| crystal | space group | theory | result |
|---|---|---|---|
| Ti6PdSb2 | P-62m | DFT-r2SCAN | C11 221 GPa; C12 106 GPa; C13 89.5 GPa; C33 173 GPa; C44 78.2 GPa |
| Sc6Ir5Zn | Immm | DFT-r2SCAN | C11 260 GPa; C12 120 GPa; C13 98.4 GPa; C22 249 GPa; C23 115 GPa; C33 264 GPa |